Task: estimate the r2SCAN result for rhombohedral LaMg2Au2Ge2 (R-3m, no. 166).
Answer: field gradient Vzz (Au) 12.4 ×10²¹ V/m², field gradient's asymmetry (Au) 0.00, quadrupole coupling size (Au) 164 MHz and highest NQR line (Au) 82.0 MHz

Q: What does HSE06 give for the (Si_{Al} + Mg_{Al}) complex in rhombohedral LaAlO3 (remark: a level of Mg_Al–Si_Al may be missing)?
A: The transition level above valence band (+2/+1) is 0.11 eV, the transition level below conduction band (+2/+1) is 5.35 eV, the transition level above valence band (+1/0) is 0.20 eV and the transition level below conduction band (+1/0) is 5.26 eV.

Q: What does r2SCAN give for Pt4GeSi (P4/mmm)?
A: The field gradient Vzz (Pt) is 12.7 ×10²¹ V/m² and the field gradient's asymmetry (Pt) is 0.16.

Q: What does r2SCAN+rVV10 give for monoclinic C15H13HgNOS2 (Cc, no. 9)?
A: The quadrupole coupling size (Hg) is 765 MHz and the highest NQR line (Hg) is 388 MHz.

Q: What does r2SCAN with spin–orbit coupling give for hole carriers in rhombohedral ordered Sn0.5Ge0.5Te (R3m, no. 160) (remark: The undoped crystal's own electrons and holes change the coefficient by 10 μV/K or more up to 10¹⁹ per cm³ at 300 K, up to 10²⁰ at 600 K and up to 10²⁰ at 900 K, and the second set's often at heavier doping and lower temperature too. Those values, of which some even have their sign reversed, hang on the overlap, and on giving electrons and holes the same relaxation time. r2SCAN can close a real gap. HSE06 gives these bands a gap of 0.05 eV)?
A: The Seebeck coefficient at 900 K (doping 1e+20 per cm³) is 3 μV/K.

Task: estimate the r2SCAN result for Co0.81Sc0.12B0.07 glass (remark: a learned potential made the glass; the density missed its lab check).
Answer: mean coordination by solid-angle shells 12.240 and mean bond length by solid-angle shells 2.552 Å

Task: estimate the HSE06 with spin–orbit coupling result for monoclinic Bi3SeS3 (P21/m, no. 11).
Answer: undoped Seebeck coefficient (best conducting, 300 K) 0 μV/K and undoped Seebeck coefficient (second, 600 K) -5 μV/K

Q: What does r2SCAN give for the 197Au Mössbauer resonance in monoclinic Y2AuZn2 (C2/m, no. 12)?
A: The quadrupole splitting (Au) is 2.82 mm/s, the field gradient Vzz (Au) is 26.0 ×10²¹ V/m² and the field gradient's asymmetry (Au) is 0.36.

Q: What does r2SCAN with spin–orbit coupling give for trigonal Ge2As2Te5 (P-3m1, no. 164) (remark: The undoped crystal's own electrons and holes change the coefficient by 10 μV/K or more up to 10¹⁸ per cm³ at 300 K, up to 10¹⁹ at 600 K and up to 10²⁰ at 900 K, and the second set's often at heavier doping and lower temperature too. Those values, of which some even have their sign reversed, hang on the gap, and on giving electrons and holes the same relaxation time. r2SCAN usually makes a gap too narrow. HSE06 gives these bands a gap of 0.37 eV)?
A: The undoped Seebeck coefficient (600 K) is 25 μV/K and the undoped Seebeck coefficient (900 K) is -14 μV/K.

Q: What does r2SCAN with HSE06 band edges give for Tb on Pt's site in Ba2PtZrO6 (Fm-3m) (in the growth that favours it most) (remark: further charges may be stable)?
A: The formation energy with Fermi level in mid gap is 0.49 eV.

Task: estimate the HSE06 with spin–orbit coupling result for hole carriers in monoclinic Lu2Zr2O7 (C2/m, no. 12).
Answer: Seebeck coefficient at 900 K (doping 1e+18 per cm³) 853 μV/K, Seebeck coefficient at 900 K (doping 1e+19 per cm³) 655 μV/K, Seebeck coefficient at 900 K (doping 1e+20 per cm³) 457 μV/K and Seebeck coefficient at 900 K (doping 1e+21 per cm³) 262 μV/K

Q: What does r2SCAN+U give for triclinic CuMnIrO6 (P-1, no. 2)?
A: The field gradient Vzz (Ir) is 9.61 ×10²¹ V/m² and the field gradient's asymmetry (Ir) is 0.53.